Computed values

| Formula | Symmetry | Method | Remark | Result |
|---|---|---|---|---|
| MoBiN3 | Ama2, No. 40 | RS-DDH | - | computed smallest direct gap 1.727 eV |
| In2BAl5N8 | Cm | DFT (PBEsol) | without LO-TO splitting | highest zone-center phonon frequency 854 cm⁻¹ |
| IrZnBr6 | R-3, No. 148 | SevenNet-l3i5 (machine-learned potential) | - | lowest optical phonon at the zone centre (negative if imaginary) 55.73 cm⁻¹ |
| CuPdCoFe3 | P3m1, No. 156 | r2SCAN meta-GGA | - | net magnetic moment 1.78 μB per atom |